Simulation summary

| formula | space group | functional | mean energy to give off all its H2 [eV per molecule] | mass that it can give off as H2 [%] |
|---|---|---|---|---|
| Na4LiH5 | Immm | r²SCAN | 1.30 | 4.85 |
| monoclinic Cs3Mg2H7 | P21/m, No. 11 | r²SCAN | 1.17 | 1.55 |